WC gives orthorhombic ordered Mg₀.₅Zn₀.₅O (Pmn2₁, no. 31) a calculated electronic band gap of 1.8 eV. In the lab, Mg0.5Zn0.5O (alloy) shows a band gap of 4.5 eV (film). HSE06@PBE predicts that trigonal InBN₂ (P3m1, no. 156) has a calculated electronic band gap of 1.9 eV.